At the DFT-LDA level, TaHfMo₂P₄ in Pmm2, #25 shows a formation energy per atom of -0.9 eV per atom.

According to DFT-LDA, YInSi₂O₇ in C2, #5 has a formation energy per atom of -3.1 eV per atom.